Calculated properties

Compound; Space group; Theory; Remark; Alloy formation enthalpy from the R-3m parent compounds SrUO4 and CaUO4 [meV atom⁻¹]
monoclinic U2CaSrO8; P2/m; LDA; doubtful: it includes the strain energy of another functional's geometry; 6.170